Within r2SCAN+rVV10//rev-vdW-DF2, Si2Cl6 adsorbate on delta-Ni2Si(100) indexed with b < a < c, Ni termination, precovered with PF3 at 1.9 nm⁻² (surface cell area 1.05 nm²) (remark: the same calculation in rev-vdW-DF2 missed its lab check on clean surfaces) is found to have an adsorption energy (negative values indicate binding) of -1.45 eV and a change in adsorbate binding energy from the clean surface (positive = weakened, negative = strengthened) of -0.11 eV.
Ir(CH2CHCH2)3 adsorbed on Ir(111) precovered with 7.4 O per nm² (1.61 nm² cell) was studied in optB88-vdW//rev-vdW-DF2 (remark: the same calculation in rev-vdW-DF2 missed its lab check on clean surfaces), where its adsorption energy (negative values indicate binding) equals -1.46 eV.
Within RPBE-D3//r2SCAN+rVV10, ZnMe2 adsorbed on bare monoclinic HfO2(-111) (molecular adsorption, coverage 0.76 nm⁻²) (remark: not checked against measurements) is found to have an E_ads (negative for stable adsorption) of -0.62 eV.
NF3 adsorbed on GaN(0001) with OH on 3/4 of the top Ga atoms and H2O on the remaining 1/4 (molecular adsorption, coverage 0.95 nm⁻²) was studied in r2SCAN+rVV10 (remark: not checked against measurements; the slab has an unscreened polarization field; the surface is metastable, as it has a lower form; at best metastable, as a reacted form is lower in r2SCAN+rVV10), where its E_ads (negative for stable adsorption) equals -0.23 eV.
Si2Cl6 adsorbed on a free monolayer of WS2 (coverage 0.72 per nm², intact) was studied in ωB97M-V//r2SCAN+rVV10 (remark: not checked against measurements), where its E_ads (negative for stable adsorption) equals -0.62 eV.
BF3 adsorbed on bare wurtzite-phase ZnO(10-10) (molecular adsorption, coverage 0.75 nm⁻²) was studied in rev-vdW-DF2//r2SCAN+rVV10 (remark: not checked against measurements), where its E_ads (negative for stable adsorption) equals -1.57 eV.
Within RPBE//rev-vdW-DF2, CH3CH(CH3)OH* on C2H5-precovered Ru(0001), 4.9 C2H5 nm⁻² (surface cell area 1.02 nm²) (remark: the same calculation in rev-vdW-DF2 missed its lab check on clean surfaces; the layer has a lower arrangement that the search missed; the search may have missed a lower arrangement of the layer) is found to have an adsorption energy (negative values indicate binding) of 0.78 eV and a change in adsorbate binding energy from the clean surface (positive = weakened, negative = strengthened) of 0.80 eV.
SiH3CH3 adsorbed on a silicon-terminated TaSi2(10-12) slab precovered with 6.5 iodine atoms per nm² (surface cell area 1.53 nm²) was studied in rev-vdW-DF2 (remark: this method missed its lab check on clean surfaces; the surface itself rearranges; an adsorbed state may be short-lived), where its adsorption energy (negative values indicate binding) equals -0.26 eV.
Co(CO)4* on Al/Co-terminated CoAl(110) precovered with 4.4 CO/nm² (surface cell area 0.91 nm²) was studied in optB88-vdW//rev-vdW-DF2 (remark: the same calculation in rev-vdW-DF2 missed its lab check on clean surfaces; an adsorbed state may be short-lived; it may split as it lands), where its adsorption energy (negative values indicate binding) equals -3.46 eV and its change in adsorbate binding energy from the clean surface (positive = weakened, negative = strengthened) equals 0.31 eV.
Si2Cl6 adsorbed on a silicon-terminated Mo3Si(110) slab precovered with 14.8 oxygen atoms per nm² (surface cell area 1.35 nm²) was studied in rev-vdW-DF2 (remark: this method missed its lab check on clean surfaces; the surface itself rearranges; the layer rearranges into a lower form than its reference; the layer has a lower arrangement that the search missed), where its adsorption energy (negative values indicate binding) equals -0.38 eV.
Within HSE06-D3//r2SCAN+rVV10, SiMe3Cl adsorbed on α-cristobalite SiO2(101) with 4.9 Si-H per nm² (molecular adsorption, coverage 0.61 nm⁻²) (remark: not checked against measurements) is found to have an E_ads (negative for stable adsorption) of -0.44 eV.
RuF5 adsorbed on Al-terminated RuAl(100) precovered with 11.2 F per nm² (1.07 nm² cell) was studied in r2SCAN+rVV10//rev-vdW-DF2 (remark: the same calculation in rev-vdW-DF2 missed its lab check on clean surfaces; the surface itself rearranges; the layer rearranges into a higher form than its reference, and a lower one may exist), where its adsorption energy (negative values indicate binding) equals -5.92 eV.
GaMe3 adsorbed on bare monoclinic WO3(001) (molecular adsorption, coverage 0.92 nm⁻²) was studied in rev-vdW-DF2//r2SCAN+rVV10 (remark: not checked against measurements; at best metastable, as a reacted form is lower in r2SCAN+rVV10), where its E_ads (negative for stable adsorption) equals -0.68 eV.
Within rev-vdW-DF2//r2SCAN+rVV10, MgCp2 adsorbed on fluorinated rutile TiO2(110), with 5.2 terminal F and 5.2 bridging F per nm² (molecular adsorption, coverage 0.87 nm⁻²) (remark: not checked against measurements; partly dissociated, with a bond stretched by over 18%; the gap nearly closes, so it's sensitive to the cell and method; depends on the slab's thickness; the surface is metastable, as it has a lower form) is found to have an E_ads (negative for stable adsorption) of -1.57 eV.
Within r2SCAN+rVV10//rev-vdW-DF2, NiCp(NO) adsorbed on Al/Ni-terminated NiAl(110) precovered with 22.4 Ni per nm² (0.94 nm² cell) (remark: the same calculation in rev-vdW-DF2 missed its lab check on clean surfaces; the surface itself rearranges; may include the slab's own magnetism; the layer rearranges into a higher form than its reference, and a lower one may exist; an adsorbed state may be short-lived) is found to have an adsorption energy (negative values indicate binding) of -3.54 eV.
OCHCHCO adsorbed on Rh(100) was studied in RPBE//rev-vdW-DF2 (remark: the same calculation in rev-vdW-DF2 missed its lab check), where its adsorption energy (negative values indicate binding) equals -1.30 eV and its E_form (ref. H2O(g), CH4(g), H2(g)) equals 4.93 eV.
HfI4 on a distorted clean cubic TaN(100) surface (molecular adsorption, coverage 0.65 nm⁻²) was studied in rev-vdW-DF2 (remark: the same calculation in r2SCAN+rVV10 missed its lab check; distant slab atoms move, so it may depend on the cell's size; the thin slab distorts; the surface is metastable, as it has a lower form), where its E_ads (negative for stable adsorption) equals -4.09 eV.
Within RPBE-D3//r2SCAN+rVV10, hexafluorobutadiene adsorbed on Si(111), with one Cl on each top Si atom (molecular adsorption, coverage 0.87 nm⁻²) (remark: not checked against measurements) is found to have an E_ads (negative for stable adsorption) of -0.21 eV.
Al(C2H5)2Cl on Al-terminated Ni2Al3(10-11) was studied in r2SCAN+rVV10//rev-vdW-DF2 (remark: the same calculation in rev-vdW-DF2 missed its lab check), where its adsorption energy (negative values indicate binding) equals -1.91 eV and its E_f (vs. Al(s), CH4(g), HCl(g), H2(g)) equals 0.11 eV.
HBr on am-Ta2O5 with a surface OH concentration of 4.7×10¹⁴ cm⁻² (molecular adsorption, coverage 0.79 nm⁻²) was studied in ωB97M-V//r2SCAN+rVV10 (remark: not checked against measurements; one small patch, and a learned potential made the glass; the surface is metastable, as it has a lower form; at best metastable, as a reacted form is lower in r2SCAN+rVV10), where its E_ads (negative for stable adsorption) equals -0.40 eV.
Within rev-vdW-DF2, atomic Cl adsorbed on Ni/Si-terminated NiSi(111) precovered with 0.6 iPr-dad per nm² (1.54 nm² cell, iPr-dad: 1,4-diisopropyl-1,4-diazabutadiene) (remark: this method missed its lab check on clean surfaces) is found to have an adsorption energy (negative values indicate binding) of -3.90 eV.
CH3OH* on PF3-precovered Mo(110), 3.6 PF3 nm⁻² (surface cell area 1.12 nm²) was studied in r2SCAN+rVV10//rev-vdW-DF2 (remark: the same calculation in rev-vdW-DF2 missed its lab check on clean surfaces), where its adsorption energy (negative values indicate binding) equals -1.31 eV and its change in adsorbate binding energy from the clean surface (positive = weakened, negative = strengthened) equals -0.34 eV.
Within r2SCAN+rVV10, MoO2Cl2 adsorbed on bare tetragonal SrTiO3(001) with TiO2 termination (molecular adsorption, coverage 0.83 nm⁻²) (remark: not checked against measurements; the real surface's reconstruction is left out; at best metastable, as a reacted form is lower in r2SCAN+rVV10) is found to have an E_ads (negative for stable adsorption) of -2.71 eV.
Within rev-vdW-DF2, adsorbed trisilylamine on the clean Cu(100) surface (molecular adsorption, coverage 0.99 nm⁻²) (remark: the same calculation in r2SCAN+rVV10 missed its lab check; at best metastable, as a reacted form is lower in r2SCAN+rVV10) is found to have an E_ads (negative for stable adsorption) of -0.96 eV.
Within r2SCAN+rVV10//rev-vdW-DF2, Ti(CH3CH(CH3)O)4 adsorbed on Si-terminated C54-TiSi2(111) precovered with 7.7 Cl per nm² (surface cell area 1.82 nm²) (remark: the same calculation in rev-vdW-DF2 missed its lab check on clean surfaces; the surface itself rearranges; an adsorbed state may be short-lived; may include a further rebuilding of the surface) is found to have an adsorption energy (negative values indicate binding) of -0.79 eV.
Within r2SCAN+rVV10//rev-vdW-DF2, F adatom on Si-terminated PtSi(011) (axes b < a < c) at an Si precoverage of 10.1 nm⁻² (surface cell area 1.58 nm²) (remark: the same calculation in rev-vdW-DF2 missed its lab check on clean surfaces) is found to have an adsorption energy (negative values indicate binding) of -5.43 eV and a change in adsorbate binding energy from the clean surface (positive = weakened, negative = strengthened) of 0.28 eV.
Within RPBE, CO adsorbed on TiN(111) terminated by a complete F layer on the sites of the next N layer (molecular adsorption, coverage 1.08 nm⁻²) (remark: not checked against measurements; an idealized termination; a bond of the surface opens) is found to have an E_ads (negative for stable adsorption) of 1.13 eV.
SiH(NMe2)3 adsorbed on Ge(100)-(2×1), with one OH and one H on each dimer, and every OH on the same side of the row (molecular adsorption, coverage 0.78 nm⁻²) was studied in HSE06-D3//r2SCAN+rVV10 (remark: not checked against measurements; at best metastable, as a reacted form is lower in r2SCAN+rVV10), where its E_ads (negative for stable adsorption) equals -0.85 eV.
Within r2SCAN+rVV10//rev-vdW-DF2, C6H6_ads on platinum (111) (remark: the same calculation in rev-vdW-DF2 missed its lab check) is found to have an adsorption energy (negative values indicate binding) of -2.58 eV and a reaction energy of formation from gaseous CH4 and gaseous H2 of 4.69 eV.
Within HSE06-D3//r2SCAN+rVV10, Ti(OiPr)4 adsorbed on bare In0.5Ga0.5As(110) (coverage 0.51 per nm², intact) (remark: the same calculation in r2SCAN+rVV10 missed its lab check; the alloy is an ordered stand-in) is found to have an E_ads (negative for stable adsorption) of -2.02 eV.
Within r2SCAN+rVV10//rev-vdW-DF2, Cu(P(CH3)3)(acac) adsorbed on Al-terminated θ-CuAl2(001) precovered with 8.2 O per nm² (1.83 nm² cell, acac: acetylacetonate) (remark: the same calculation in rev-vdW-DF2 missed its lab check on clean surfaces; the surface itself rearranges; the layer rearranges into a lower form than its reference; it may split as it lands; the search may have missed a lower arrangement of the layer) is found to have an adsorption energy (negative values indicate binding) of -4.38 eV.
Si3H8 adsorbed on a silicon-terminated NiSi2(111) slab precovered with 8.7 chlorine atoms per nm² (surface cell area 1.15 nm²) was studied in optB88-vdW//rev-vdW-DF2 (remark: the same calculation in rev-vdW-DF2 missed its lab check on clean surfaces; the surface itself rearranges), where its adsorption energy (negative values indicate binding) equals -0.52 eV and its change in adsorbate binding energy from the clean surface (positive = weakened, negative = strengthened) equals 0.12 eV.